Simulation summary

When the etch step (*O)SiF3 + HF(g) + HF(g) → *OH + HF(g) + SiF4(g) (HF breaking the last Si-O back bond, with a second HF as the proton's relay; once the site has reacted with 2 HF) on α-cristobalite SiO2(101) with 4.9 F per nm² (1.63 nm² cell) is calculated with r2SCAN+rVV10, the highest occupied level of the slab (before the step, relative to vacuum) is -9.17 eV, the lowest unoccupied level of the slab (before the step, relative to vacuum) is -2.26 eV and the change in the cell's outward dipole (at the transition state, from the surface before the step) is -0.11 e Å.